Calculated properties

When PtMoSi (P-62m) (external pressure of 3 GPa) is calculated with vdW-DF-cx, the density of states within about 0.2 eV of the Fermi level is 0.597 states/eV per atom.
When a two-dimensional structure of tin disulfide (SnS2) is calculated with HSE06@PBE, the calculated smallest direct gap is 2.712 eV.
When Zn2Cd2Se3Te (Pmm2) is calculated with GGA-PBEsol, the calculated smallest direct gap is 0.307 eV.
When Al2AsSb (Pmn2_1) (-4.5% strain along [010], no Poisson relaxation) is calculated with GGA-PBEsol, the energy relative to the unstrained cell is 20.27 meV/atom and the uniaxial stress, positive in tension is -5.696 GPa.
We ran PBE+D3(BJ) on TaPtTe4 (P2/m) (at 6 GPa) and found that its lattice constant a is 5.556 Å, its lattice constant b is 3.732 Å, its lattice constant c is 6.850 Å, its density is 10.37 g/cm³, its mean distance to the nearest neighbour is 2.694 Å and its mean distance from the Te site to its 3 nearest neighbours is 2.713 Å.
When Ba2PbSnO6 (P4/mmm) is calculated with DFT-LDA (remark: doubtful: it includes the strain energy of another functional's geometry), the formation energy is -2.31 eV/atom.
When Ni5Au2 (C2/m) (-3% biaxial strain in the (001) plane) is calculated with GGA-PBEsol, the density of states within about 0.2 eV of the Fermi level is 1.663 states/eV per atom, the spin polarisation near the Fermi level is -76.84 % and the largest spin moment on one atom is 0.554 μB.
We ran DFT-LDA on Cd3SeTe2 (C222) (under biaxial strain of -4.5% in the (100) plane) and found that its density of states within about 0.2 eV of the Fermi level is 0.007 states/eV per atom, its energy relative to the unstrained cell is 27.52 meV/atom and its mean in-plane stress, positive in tension is -3.417 GPa.
When CdZnS2 (P-4m2) (external pressure of 3 GPa) is calculated with GGA-PBEsol, the calculated band gap is 1.49 eV.
When MgZn3O4 (Pmm2) (under biaxial strain of +0.75% in the (001) plane) is calculated with GGA-PBE, the energy relative to the unstrained cell is 0.455 meV/atom and the mean in-plane stress, positive in tension is 0.733 GPa.
We ran GGA-PBE on Al5P2As3 (R3m) (under biaxial strain of +0.5% in the (0001) plane) and found that its lowest optical phonon at the zone centre (negative if imaginary) is 54.90 cm⁻¹, its mean electronic relative permittivity is 8.972 and its long-wavelength refractive index (mean over directions) is 2.995.
We ran GGA-PBEsol on zirconium titanate (ZrTiO4) (P-4m2) and found that its volume is 10.4 Å³/atom.
When TaNbC (P2/m) is calculated with r²SCAN (remark: doubtful: it includes the strain energy of another functional's geometry), the energy relative to the Pm order is 0.831 meV/atom.
We ran SevenNet-l3i5 (machine-learned potential) on ZrTiO2 (P-6) and found that its bulk modulus is 200 GPa.
We ran HSE06@PBE on Cd3Zn3STe5 (Cm) ((001) plane strained biaxially by -1.5%, remaining dimensions unchanged) and found that its calculated band gap is 1.49 eV.
We ran PET-OMAD-S+D3(BJ) (machine-learned potential) on InGa3O6 (R3) and found that its volume is 10.3 Å³/atom.